First-principles data

According to MACE-MPA-0 (machine-learned potential), the (11-20) surface of FeIr2Pd (R3m) (6.7 Å film) has a surface energy per unit area of 2.36 J/m2.
According to DFT-HSE06, hexagonal YbNiAl (P-62m) (remark: doubtful: it includes the strain energy of another functional's geometry) has a ΔHf of -0.32 eV per atom.
According to DFT-PBEsol, substitutional S on the O site (S_O) (next to 3 Lu) in hexagonal Y2LuScO6 (P-6m2) (1 in 18) has a theoretical largest energy gap near the Fermi level of 2.633 eV and a theoretical E_gap (HOMO-LUMO) of 2.633 eV.
At the SOGGA level, monoclinic In5Sn6 (C2/m) (remark: doubtful: it includes the strain energy of another functional's geometry) shows a ΔHf of 0.00 eV per atom.
At the DFT-r2SCAN level, substitutional S on the Se site (S_Se) in tetragonal Sr3Sc2Cu2O5Se2 (I4/mmm) (1 in 4) shows a substitutional energy of -0.23 eV.
According to DFT-PBEsol, a neutral Rh vacancy in Zr4RuRh (P4/mmm) (24-atom cell) has an average DOS within approximately ±0.4 eV of the Fermi level of 0.864 states/eV per atom.
At the DFT-HSE06 level, a (100) slab of tetragonal Rh3Ni (I4/mmm) (7.4 Å film) shows an average DOS within approximately ±0.2 eV of the Fermi level of 0.567 states/eV per atom, a spin polarization P close to the Fermi level of -24.97 % and a max. atomic spin moment ms of 1.420 μB.
At the MS0 level, cubic MnCr2Se4 (Fd-3m) shows a theoretical largest energy gap near the Fermi level of 0.905 eV and a theoretical E_gap (HOMO-LUMO) of 0.905 eV.
At the DFT-PBEsol level, a neutral In-on-Cu antisite defect (In_Cu) in tetragonal CoCuIn2 (P4/mmm) (32-atom cell, from the pure elements) shows an E_f of 1.35 eV.
According to HSE06+D3(BJ), Bi2Sb4STe8 (P1) has a theoretical largest energy gap near the Fermi level of 0.506 eV and a theoretical E_gap (HOMO-LUMO) of 0.506 eV.
At the DFT-r2SCAN level, substitutional Sb on the Si site (Sb_Si) in tetragonal MgLaRhSi2 (I-4m2) (1 in 10) shows a substitutional energy of -0.25 eV.
According to PET-MAD-S 1.6 (machine-learned potential), Rb2TeCl4I2 (I4/m) has a V/N of 36.2 Å³ per atom.
According to DFT-r2SCAN, cubic LiHfRhPb (F-43m) has a theoretical band gap of 1.35 eV.
At the MACE-MPA-0 (machine-learned potential) level, rhombohedral Fe5Co2 (R-3m) shows a ΔHf of -0.04 eV per atom.
At the PET-OMat-S (machine-learned potential) level, La3GeS2 (P-3m1) shows a lowest zone-center optical phonon frequency (negative if imaginary) of 75.07 cm^-1.
At the DFT-PBEsol level, a neutral Pb vacancy (V_Pb) (next to 3 Se and 3 Te) in triclinic Pb3SeTe2 (P-1) (24-atom cell, from the pure elements) shows an E_f of 2.02 eV.
According to r2SCAN+D3(BJ), a (10-10) slab of hexagonal ZrPdSn (P63/mmc) (12.1 Å film) has a theoretical band gap of 0.00 eV.
According to HSE12s, a slab model of the (100) surface of TiAu (about 14 Å thick, with Pt for the outermost Au) (remark: doubtful) has a WF of 4.20 eV.
At the DFT-HSE06 level, MgZnC2N4 (I212121) shows a mixing energy relative to ZnCN2 and MgCN2 in the I-42d structure of 0.211 meV/atom.
According to DFT-HSE06, Ag substituting for Pd in pyrite-type PdN2 (Pa-3) (1 in 8) has a theoretical E_gap (HOMO-LUMO) of 0.000 eV.
At the PET-OMat-S (machine-learned potential) level, hexagonal LaIrAl (P-62m) shows a V/N of 21.1 Å³ per atom.
At the vdW-DF-cx level, orthorhombic Ni4Cu3Al7 (Amm2) (remark: doubtful: it includes the strain energy of another functional's geometry) shows a ΔHf of -0.48 eV per atom.
At the DFT-HSE06 level, a (001) slab of tetragonal WCo8 (I4/mmm) (5.2 Å film) (remark: doubtful: it includes the strain energy of another functional's geometry) shows a surface energy per unit area of 1.93 J/m2.
According to DFT-r2SCAN, a neutral Co vacancy in Mn2CoSi (I4/mmm) (32-atom cell, from the pure elements) (remark: doubtful: the cell may not be fully relaxed) has an E_f of 0.93 eV.